First-principles data

We ran r²SCAN on TiPdBe [Pnma, No. 62] and found that its net magnetic moment μ is 0.2 Bohr magnetons per atom.

When BaMgOTe [P6_3mc, No. 186] is calculated with HSEsol, the net magnetic moment μ is 0.0 Bohr magnetons per atom.

When EuNiGa2 [Cmcm, No. 63] is calculated with r²SCAN (remark: the magnetic order is undecided), the net magnetic moment μ is 1.8 Bohr magnetons per atom.

When Ba2BiCrO6 [Fm-3m, No. 225] is calculated with r2SCAN+rVV10 (remark: the magnetic order is undecided), the net magnetic moment μ is 0.0 Bohr magnetons per atom.

When YSF [P63/mmc] is calculated with r2SCAN+D3, the net magnetic moment μ is 0.0 Bohr magnetons per atom.

We ran HSE06 on NiF3 [R-3, No. 148] and found that its net magnetic moment μ is 0.2 Bohr magnetons per atom.

We ran r2SCAN+rVV10 on thortveitite-type Mn2P2O7 and found that its net magnetic moment μ is 0.0 Bohr magnetons per atom.

We ran r2SCAN+rVV10 on K4PdTeSe4 [Pmmm, No. 47] and found that its net magnetic moment μ is 0.0 Bohr magnetons per atom.